Calculated properties

film of Zr2N2S(0001) on V2MoO8(010); r2SCAN+rVV10; shortest nearest-neighbor distance across the interface: 1.96 angstrom; dipole potential step across the interface: -1.13 eV
film of Dy(10-10) on Y2O3(110); r2SCAN+rVV10; shortest nearest-neighbor distance across the interface: 2.15 angstrom; dipole potential step across the interface: 2.14 eV
Im-3m Ta(110) on I41/amd TiO2(101); r2SCAN+rVV10; shortest nearest-neighbor distance across the interface: 1.96 angstrom; dipole potential step across the interface: -0.02 eV
film of CoSi(100) on Lu2O3(100); r2SCAN+rVV10; shortest nearest-neighbor distance across the interface: 1.68 angstrom; dipole potential step across the interface: 2.29 eV
film of NbAs(101) on TiNb3O6(10-11); r2SCAN+rVV10; shortest nearest-neighbor distance across the interface: 1.98 angstrom; dipole potential step across the interface: 0.36 eV
I4/mcm W5Si3(110) on P3221 SiO2(01-11); r2SCAN+rVV10; shortest nearest-neighbor distance across the interface: 1.85 angstrom
Cmcm ScGe(010) on Pnma CaSnO3(001); r2SCAN+rVV10; shortest nearest-neighbor distance across the interface: 1.91 angstrom; dipole potential step across the interface: -0.57 eV
Cmcm V2B3(010) on P63mc CdSe(10-10); r2SCAN+rVV10; shortest nearest-neighbor distance across the interface: 2.42 angstrom; dipole potential step across the interface: -0.53 eV